Simulation summary

| Formula | Case | Functional | Remark | Overall electronic energy barrier (w/o ZPVE) [eV] | ZPE correction to the activation energy [eV] | ν0(300 °C) [s⁻¹] |
|---|---|---|---|---|---|---|
| bulkward diffusion of O at ε-TaN(10-11) (N termination) | the most weakly bound atom of an adsorbed layer of 9.5 O atoms/nm² (8 per cell), with the others left on the surface, from its most stable site up to 2.15 Å deep to that 2.15 to 4.3 Å deep | rev-vdW-DF2 | not checked against measurements; the layer reconstructs the surface, and other reconstructions may be lower; a whole plane shifted sideways, so it may depend on the slab's size; the saddle leads to a state with a displaced host atom | 2.50 | 0 | 5.9e+12 |